Simulation summary

clean ruthenium (0001) surface, ordered monolayer of the sulfonic acid C8H18O3S (R-SO3H → RSO3* + ½ H2, R = octyl), surface density 3.97 molecules per nm², 1 in each cell by rev-vdW-DF2 (remark: this kind of calculation missed its lab check; such tilts were far too large) => chain tilt angle from the surface normal 45 deg
α-Al2O3(0001) (hydroxylated, 15.3 μ-OH/nm²), ordered monolayer of the silanetriol C12H28O3Si (O-H* + R-Si(OH)3 → O-Si(OH)2R* + H2O, R = dodecyl), surface density 5.11 molecules per nm², 1 in each cell by rev-vdW-DF2 (remark: this kind of calculation missed its lab check; such tilts were far too large; the silanes aren't cross-linked) => chain tilt angle from the surface normal 3 deg
clean copper (111) surface, ordered monolayer of the thiol C12H26S (R-SH → RS* + ½ H2, R = dodecyl), surface density 3.64 molecules per nm², 1 in each cell by rev-vdW-DF2 (remark: this kind of calculation missed its lab check; without the metal adatoms that real thiolates bind; such tilts were far too large) => chain tilt angle from the surface normal 53 deg
bare (100)-oriented TiN surface, ordered monolayer of the thiol C12H10S (R-SH → RS* + ½ H2, R = biphenyl-4-yl), surface density 3.74 molecules per nm², 1 in each cell by rev-vdW-DF2 (remark: this kind of calculation missed its lab check; such tilts were far too large) => chain tilt angle from the surface normal 40 deg
bare (001) surface of the monoclinic polymorph of HfO2, ordered monolayer of the sulfonic acid C12H26O3S (R-SO3H → RSO3* + H*, R = dodecyl, H* on a surface anion), surface density 3.79 molecules per nm², 1 in each cell by rev-vdW-DF2 (remark: this kind of calculation missed its lab check; such tilts were far too large) => chain tilt angle from the surface normal 48 deg
clean rhodium (111) surface, ordered monolayer of the thiol C4H10S (R-SH → RS* + ½ H2, R = butyl), surface density 4.02 molecules per nm², 1 in each cell by rev-vdW-DF2 (remark: this kind of calculation missed its lab check; such tilts were far too large) => chain tilt angle from the surface normal 51 deg
clean platinum (111) surface, ordered monolayer of the thiol C12H26S (R-SH → RS* + ½ H2, R = dodecyl), surface density 5 molecules per nm², 1 in each cell by rev-vdW-DF2 (remark: this kind of calculation missed its lab check; such tilts were far too large) => chain tilt angle from the surface normal 32 deg
β-Si3N4(0001) with surface densities of 6.0 nm⁻² for OH and 6.0 nm⁻² for NH, ordered monolayer of the silanetriol C10H7F17O3Si (O-H* + R-Si(OH)3 → O-Si(OH)2R* + H2O, R = 1H,1H,2H,2H-perfluorodecyl), surface density 2 molecules per nm², 1 in each cell by rev-vdW-DF2 (remark: this kind of calculation missed its lab check; such tilts were far too large; the silanes aren't cross-linked) => chain tilt angle from the surface normal 59 deg
bare Cu2O(111), ordered monolayer of the thiol C11H22S (R-SH → RS* + H*, R = undec-10-enyl, H* on a surface anion), 3.23 molecules per nm², 1 per cell by rev-vdW-DF2 (remark: this kind of calculation missed its lab check; such tilts were far too large; a non-stoichiometric surface may be more stable; includes a rearrangement of the surface) => chain tilt angle from the surface normal 51 deg
clean tungsten (110) surface, ordered monolayer of the phosphonic acid C6H7O3P (R-PO(OH)2 → RPO3* + H2, R = phenyl), surface density 3.54 molecules per nm², 1 in each cell by rev-vdW-DF2 (remark: this kind of calculation missed its lab check; such tilts were far too large) => chain tilt angle from the surface normal 1 deg
bare (10-10)-oriented GaN surface, ordered monolayer of the thiol C8H18S (R-SH → RS* + H*, R = octyl, H* on a surface anion), surface density 3.04 molecules per nm², 1 in each cell by rev-vdW-DF2 (remark: this kind of calculation missed its lab check; such tilts were far too large) => chain tilt angle from the surface normal 59 deg
clean gold (111) surface, ordered monolayer of the phosphonic acid C8H19O3P (R-PO(OH)2 → RPO3H* + ½ H2, R = octyl), surface density 4.58 molecules per nm², 1 in each cell by rev-vdW-DF2 (remark: this kind of calculation missed its lab check; such tilts were far too large; without the herringbone reconstruction) => chain tilt angle from the surface normal 39 deg
clean tantalum (110) surface, ordered monolayer of the phosphonic acid C18H39O3P (R-PO(OH)2 → RPO3H* + ½ H2, R = octadecyl), surface density 4.35 molecules per nm², 1 in each cell by rev-vdW-DF2 (remark: this kind of calculation missed its lab check; such tilts were far too large) => chain tilt angle from the surface normal 40 deg
clean TiO2 anatase (101), ordered monolayer of the carboxylic acid C7H6O2 (R-COOH → RCOO* + H*, R = phenyl, H* on a surface anion), surface density 2.58 molecules per nm², 1 in each cell by rev-vdW-DF2 (remark: this kind of calculation missed its lab check; such tilts were far too large) => chain tilt angle from the surface normal 50 deg
clean cobalt (0001) surface, ordered monolayer of the phosphonic acid C8H19O3P (R-PO(OH)2 → RPO3* + H2, R = octyl), surface density 3.17 molecules per nm², 1 in each cell by rev-vdW-DF2 (remark: this kind of calculation missed its lab check; such tilts were far too large) => chain tilt angle from the surface normal 52 deg
bare rutile SnO2(110), ordered monolayer of the thiol C8H18S (R-SH → RS* + H*, R = octyl, H* on a surface anion), 2.33 molecules per nm², 1 per cell by rev-vdW-DF2 (remark: this kind of calculation missed its lab check; sensitive to the slab's thickness; such tilts were far too large) => chain tilt angle from the surface normal 64 deg
bare Ag(111), ordered monolayer of the phosphonic acid C18H39O3P (R-PO(OH)2 → RPO3H* + ½ H2, R = octadecyl), 4.63 molecules per nm², 1 per cell by rev-vdW-DF2 (remark: this kind of calculation missed its lab check; such tilts were far too large) => chain tilt angle from the surface normal 38 deg